Simulation summary

Compound, Space group, Case, Theory, Remark, Result, expt.
Ga2Al2GeO8, C2/m, -1% uniaxial strain along [001], MACE-MPA-0+D3(BJ) (machine-learned potential), -, energy relative to the unstrained structure 0.835 meV per atom; axial stress under uniaxial loading (tensile positive) -2.548 GPa, -
ScIn₂AlO₆, #146, -, WC, -, calculated minimum vertical band gap 2.766 eV, -
CoNiCu₂, #99, -, EAM (force field), -, bulk modulus K 137 GPa, -
InGa₂P₃, #36, -, PET-OMAD-S (machine-learned potential), -, average volume per atom 22 Å³/atom, -
aluminum nitride (AlN), #187, starting prototype: WC, rVV10, -, calculated energy band gap 0.2 eV, "AlN (2H, P63mc): band gap 6.2 eV (300 K)"
HgZnSeTe, P3m1, -, mBJ, -, hole eff. mass (directional harmonic avg.) 0.209 m_e, -
MgCd₂ZnSe₄, #38, -, GGA-PBEsol, -, maximum distance from Cd to its first-shell neighbors 2.646 angstrom, -
Pd₂TeSeS₂, #4, -, rVV10, -, lattice parameter a 5.846 angstrom; cell length b 7.793 angstrom; unit-cell parameter c 5.974 angstrom; calculated density 5.900 g/cm³; average nearest-neighbor distance 2.385 angstrom; β (conventional cell) 90.39 degrees, -
TaWMoN3, R3, +1.5% biaxial strain in the (0001) plane, r²SCAN, -, energy relative to the unstrained structure 9.640 meV per atom; average in-plane stress (tensile positive) 9.881 GPa, -
aluminium fluoride (AlF₃), #221, -0.75% biaxial strain parallel to (111), HSE06@PBE, -, calculated energy band gap 10.0 eV, unstrained AlF3 (R-3c): band gap 11.0 eV (approximate value)
Mo₆GaAs, #200, +2% biaxial strain parallel to (001), GGA-PBEsol, doubtful, DOS within ~0.2 eV of E_F 0.497 states/eV per atom, -
W₂Mo₂S₇Se, #156, -, PBE+D3(BJ), -, lattice parameter a 3.166 angstrom; unit-cell parameter c 24.34 angstrom; calculated density 6.783 g/cm³; average nearest-neighbor distance 2.415 angstrom, -
B₂NP, #187, -, vdW-DF-C09, -, average volume per atom 12 Å³/atom, -
MgCd₂S₂Se, #156, -, GGA-PBEsol, -, formation energy per atom -0.8 eV/atom, -
FeMn2Pt, Pmmm, on the lattice of FePd2Pt, GGA-PBE, -, DOS within ~0.2 eV of E_F 1.351 states/eV per atom; Fermi-surface average of v_F 2.206 10⁵ m/s; spin polarization P close to the Fermi level -2.43 %; maximum local spin moment 3.210 μ_B, -
Hf3Ge3N8, R3, -, GGA-PBEsol, -, calculated minimum vertical band gap 1.341 eV, -